Simulation summary

GGA-PBE run on TaWS4, freestanding sheet, ΔL/L0 = +2.25% along the in-plane direction orthogonal to a shortest lattice vector, other dimensions clamped finished: work function φ = 5.8 eV
AM05 run on monoclinic YSc4InN6 (Cm, No. 8) finished: direction-averaged hole mass mh (harmonic mean) = 0.403 mₑ
PBE+D3(BJ) run on Hf2Pt3S2Se8 (P-3m1) finished: ρ_calc = 8.415 g/cm³, ⟨dNN⟩ = 2.542 Å, a = 3.706 Å, lattice parameter c = 27.18 Å, average Hf-site bond length (6 nearest neighbors) = 2.615 Å
r²SCAN run on γ-CuBr (F-43m), started as zinc blende (remark: doubtful: it includes the strain energy of another functional's geometry) finished: total-energy difference E − E_P63/mmc = -56.45 meV atom⁻¹